Formula  System  Method  Remark  Segregation energy from a substitutional site in bulk Mo (negative if bound) (most stable site) [eV]
bismuth at the Σ7 (321)[-111] symmetric tilt grain boundary in body-centered cubic molybdenum  one solute atom per 0.93 nm²  r²SCAN  this method missed its lab check  -1.64